* FeAlF5 (C2/m): r2SCAN+U magnetic moment 0.00 μB/atom